Simulation summary

O-site vacancy in the amorphous phase of InGaZnO4, realization no. 6 of the 168-atom cell by DFT-r2SCAN (remark: a learned potential made the glass; not checked against measurements) => percolation threshold energy for long-range hopping above the most stable site, charge state +2 1.39 eV